{"formula": "gaseous La(OH)⁻", "case": "anion of: hydroxolanthanum", "xc": "ωB97M-V//ωB97X-D3(BJ)", "spin multiplicity of the lowest electronic state": 2}